## Ir(111)-(2×2) with 0.25 ML of O in fcc sites, Si atom (bonded to 2 Cl, and to O and Ir of the surface) of intact adsorbed SiCl2, adsorbed at an areal density of 0.98/nm²
r2SCAN ΔSCF on r2SCAN+rVV10 geometries results
remark: not checked against measurements; a bond of the surface opens
XPS chemical shift of Si 2p3/2 vs. Si bonded to 2 Cl in SiCl<sub>2</sub>(g) (adsorbate-free surface work function added): -2.84 eV
Si 2p3/2 binding-energy shift excluding final-state relaxation, with the pre-adsorption surface work function added (reference: Si bonded to 2 Cl in gas-phase SiCl<sub>2</sub>): 0.25 eV
final-state (FS) term of the Si 2p3/2 CLS (ref. Si bound to 2 Cl in SiCl<sub>2</sub> gas, adsorbate-free surface WF added): -3.09 eV